silyl-transfer reaction NbF5 + Si2H6 → Nb(SiH3)F4 + SiH3F in the gas phase | ωB97M-V//ωB97X-D3(BJ) | κ_Eckart (highest TS, 100 °C) 1 | κ_Eckart (highest TS, 200 °C) 1 | κ_Eckart (highest TS, 300 °C) 1 | κ_Eckart (highest TS, 400 °C) 1
the reaction CH3CH2C* → CH3CHC* + H* on Ru/Si-terminated CsCl-type RuSi(110) | optB88-vdW//rev-vdW-DF2 (remark: not checked against measurements) | reaction energy E_rxn, non-interacting separate adsorbates 0.04 eV